Computed values

Within MS-PBEl, rhombohedral HgCd7S7Se [No. 160] is found to have a calculated direct gap Eg,dir of 0.503 eV.